MgHf2Zn in P4mm, No. 99 by WC => calculated band-gap energy 0.00 eV
K2BeGeTe4 in I-4, +3% biaxial strain in the (001) plane by DFT (PBEsol) => volume per atom 33.3 Å³ per atom
Ni3Zn in P4/mmm by SCAN => magnetic moment 0.41 μ_B/atom
Pb2Zn3STe4 in R3m by HISS => volume per atom 32.4 Å³ per atom